(110)-oriented Ag$_4$LaBa$_3$ surface (P4/mmm), 11.1-Å-thick slab | HISS | work function: 2.41 eV
Mn (Fm$\bar{3}$m) | SOGGA | density of states within about 0.4 eV of the Fermi level: 1.467 states/eV per atom
Ru9Ir7 (P3m1) | GGA-PBEsol | elastic constant C33: 696.1 GPa | elastic constant C44: 130.4 GPa | Poisson's ratio (Hill average): 0.293
K2MoO3S (P-1), Se substituting for S, 1 in 4 | r2SCAN+D3(BJ) (remark: doubtful: it includes the strain energy of another functional's geometry) | substitution energy: 0.50 eV
Al$_2$Sc$_6$N (Fm$\bar{3}$m) | OFR2 | density of states within about 0.4 eV of the Fermi level: 0.850 states/eV per atom
NiAu5Cu6 (Cmmm), (010) surface, 17.5 Å film | HISS | calculated band gap: 0.00 eV
Sr6AlInO2 (Fm-3m) | HSE | calculated band gap: 0.00 eV
TaNbS4 (I41md) | MS1 | calculated band gap: 0.00 eV
Al$_3$N$_2$As (P3m1), neutral vacant N site (site 1 of 4), 48 atoms per supercell, pure elements as reference | r2SCAN+SOC (remark: doubtful: it includes the strain energy of another functional's geometry) | formation energy: 3.77 eV
(110)-oriented AlGaInP$_3$ surface (Cmc2$_1$), 3.9-Å-thick slab | HSE | ionization potential: 6.19 eV
WHfN$_2$ (P$\bar{6}$) | HSE03 | calculated band gap: 0.00 eV
Sn$_2$SrCs$_2$S$_4$ (C2/m) | HSE | calculated widest gap near the Fermi level: 1.416 eV | calculated gap between filled and empty levels: 1.416 eV
(100)-oriented SnZn$_2$Au$_8$ surface (C2/m), 21.2-Å-thick slab | vdW-DF2 | work function: 5.13 eV
ReMo$_3$S$_6$Se$_2$ (Imm2), Ta on the Mo site (next to 6 S), 1 of 6 replaced | LDA | density of states within about 0.4 eV of the Fermi level: 0.170 states/eV per atom
ordered Ge$_{0.7}$Si$_{0.3}$ (I$\bar{4}$m2), neutral vacant Ge site (site 3 of 4), supercell of 50 atoms | HSE | calculated gap between filled and empty levels: 0.000 eV
(110)-oriented Al$_2$AgMn surface (P4/mmm), 7.9-Å-thick slab | PET-OMat-S (machine-learned potential) | surface energy: 1.36 J/m2
Cd4STe3 (Amm2), Bi substituting for Te (site 2 of 2), 1 in 12 | HSE (remark: doubtful: it includes the strain energy of another functional's geometry) | substitution energy: 2.41 eV
In$_2$S$_3$ (Cm) | HSE06+D3 | mean spacing of the layers: 9.147 Å
SnS (Amm2), Cl on the S site (4-fold site), 1 of 12 replaced | HSEsol | density of states within about 0.4 eV of the Fermi level: 0.134 states/eV per atom
BaB2PbO6 (R-3), P substituting for O, 1 in 24 | GGA-PBEsol | net spin moment of the cell: 1 μB | largest spin moment on one atom: 0.315 μB
TaO$_2$ (I4$_1$/a) | r²SCAN | formation energy: -2.85 eV/atom
Ni$_3$Nb, (0001) film, thickness ≈ 13 Å, V substituted for the outermost Nb | GGA-PBEsol | density of states within about 0.2 eV of the Fermi level: 0.743 states/eV per atom | spin polarisation near the Fermi level: 36.53 % | largest spin moment on one atom: 0.768 μB
Al$_2$Mg$_3$GeO$_8$ (Cm), neutral vacant O site (site 6 of 8), supercell of 28 atoms | RS-DDH | calculated gap between filled and empty levels: 2.871 eV
GaIn$_2$Mg$_5$ (I4/mmm) | GGA-PBEsol | volume: 21.3 Å³/atom